Calculated properties

Calculations on a neutral Zn-on-Mg antisite in Mg2Cu3Zn (space group P63/mmc) (36-atom cell) with r2SCAN yield a mean outward displacement of first-shell atoms from the defect site of -0.023 Å and a maximum host-atom displacement of 0.087 Å.

With PBEsol, we obtain for a (0001)-oriented Ga3Bi surface (space group P63/mmc) (t_film = 11.5 Å) an average nearest-neighbour interatomic distance of 2.924 Å, a geometric slab thickness excluding atomic radii of 9.220 Å and a minimum atomic pair distance r_min of 2.788 Å.

With HSE06, we obtain for Zr3GeO8 (space group I-42m) a calculated largest spacing between adjacent energy levels near the Fermi level of 5.733 eV and a calculated electronic gap between occupied and empty levels of 5.733 eV.

Calculations on a substitutional Sb atom (Sb_W) in alpha-wolfram (1 in every 32 substituted) with PBEsol (remark: doubtful) yield a substitution energy of 1.69 eV.

Calculations on a (110)-oriented CaY8 surface (space group I4/mmm) (t_film = 15.0 Å) with PBEsol yield a work function of 2.82 eV.

Calculations on ordered Ba0.75Ca0.25 (space group Fm-3m) with PBEsol yield an electronic density of states near the Fermi level (within about 0.4 eV) of 1.520 states/eV per atom.

With HSE06, we obtain for a (100)-oriented TiV5 surface (space group Cmmm) (t_film = 8.6 Å) a calculated E_gap of 0.00 eV.

With PBEsol, we obtain for ordered Cu2Zn0.5Cd0.5SnS4 (space group C2) a ΔH_f of -0.46 eV per atom.

Calculations on BaPd2InAl (space group P4/nmm) with PBEsol yield a lowest ω_opt(Γ) (< 0 if imaginary) of 42.91 cm⁻¹.

Calculations on a (11-20)-oriented Pt2PdGe4 surface (space group R-3m) (t_film = 4.0 Å) with PBEsol yield a specific surface energy of 1.00 J m⁻².

Calculations on an atomically thin sheet of InSbS3 (space group C2/m) (N = 2 layers) with HSE06+D3 (remark: doubtful: the result may have an error that comes from the set-up or the analysis) yield an effective mass of electrons of 0.30 m_0.

With HSE06, we obtain for a (111)-oriented L12 TaRh3 surface (space group Pm-3m) (t_film = 17.8 Å) a calculated E_gap of 0.00 eV.

With HISS, we obtain for Fe2Co3Ge (space group P-3m1) an electronic density of states near the Fermi level (within about 0.2 eV) of 0.105 states/eV per atom, a degree of spin polarisation around E_F of 98.75 % and a highest spin moment of any atom of 3.364 μ_B.

With r2SCAN, we obtain for Ge replacing Ga (Ge_Ga) (next to 4 P) in Ga3Al4P6As (space group R3m) (1 in every 9 substituted) a cell parameter a of 3.896 Å, a lattice constant c of 66.47 Å, a ⟨d_NN⟩ (dopant site, 4-fold coordination) of 2.405 Å and a relative change in volume per atom of 0.200 %.

Calculations on the (010) surface of CsAsH (space group C2/m) (5.6 Å film) with PBEsol yield a specific surface energy of 0.29 J m⁻².

With rVV10, we obtain for Na substituting for Zr in 1T-ZrTe2 (space group P-3m1) (1 in 9) a substitution energy of 2.28 eV.